Simulation summary

r2SCAN+rVV10 gives the Rh(100) surface carrying 13.9 adsorbed chlorine atoms per nm², with no termination before adsorption (1.15 nm² cell) (remark: a rebuilt layer, which a real surface needn't reach; its electronic state is in doubt; r2SCAN+rVV10's magnetism here may be an artefact; this method missed its lab check on level shifts) a work function of 6.92 eV and a change in work function from the unmodified surface of 1.71 eV.
rev-vdW-DF2//r2SCAN+rVV10 predicts that the reaction O-InMe2* + OH → O-InMe(OH)* + Me (ligand's substitution by a radical; following O-H* + InMe3 → O-InMe2* + CH4; the grafted In is bonded to one O and one OH of the surface) on bixbyite-structure In2O3(111) surface hydroxylated with 3.4 bridge-bonded OH per nm² (1.78 nm² cell) (remark: not checked against measurements) has a reaction energy (from the separated reactants to the separated products, at the best site found) of -1.56 eV and a reaction energy (from the separated reactants to the adsorbed products, before desorption) of -1.55 eV.
r2SCAN on HSE06 geometries gives a N_O-N_O pair in cassiterite (tin dioxide) (charge +1, spin 1/2, about C1 symmetry, nucleus: N with 1 N at 1.42 Å and 2 Sn at 2.09 to 2.13 Å, part of the defect and with the most spin) (remark: this charge is never the stable one; in a test radical the isotropic part was over 25% off the all-electron value) an isotropic ¹⁴N hyperfine coupling a of 53.1 MHz and an axial ¹⁴N hyperfine coupling b (A∥ = a + 2b) of 34.2 MHz.
hybrid DFT (HSE06) predicts that Y on Al's site in Al2SbAs (P-4m2) (an ordered alloy) has a distance from the Y atom to its nearest neighbour, As (charge 0) of 2.75 Å and a displacement of the Y atom from the lattice site (charge 0) of 0.28 Å.
RPBE-D3//r2SCAN+rVV10 predicts that O2 adsorbed on GaAs(100)-(2×2), ending in As-S pairs (coverage 0.78 per nm², intact) (remark: not checked against measurements; at best metastable, as a reacted form is lower in r2SCAN+rVV10; a bond of the surface opens) has an adsorption energy (negative if bound) of -0.81 eV.
RPBE at r2SCAN's lattice gives a Va_N-P_N pair in wurtzite gallium nitride (No. 186) (charge 0, Cs symmetry) a mean distance from P to 4 Ga neighbours (for the defect's P) of 2.231 Å.
DFT (r2SCAN) gives the recoil ejection of Br from the surface of p(2×2)-reconstructed Si(100) slab (initially adsorbate-free, tilted dimers) with Br added at a surface density of 10.2 nm⁻² (kick along the outward normal to the Br atom, which has 1 Br-Si bond to the surface and is outermost, 1.18 nm² cell at 0 K) a length of its Br-Si bond to the surface (before the kick) of 2.22 Å and a Bader charge of the kicked Br (before the kick) of -0.64 e.
r2SCAN+rVV10 predicts that acetylacetone (enol) adsorbed on bare zinc-blende ZnS(110) (coverage 0.82 per nm², intact) has a deformation energy of the surface of 0.17 eV, a deformation energy of the adsorbate of 0.06 eV, an interaction energy of the deformed adsorbate and surface of -1.34 eV and a nonlocal dispersion term of the adsorption energy of -0.38 eV.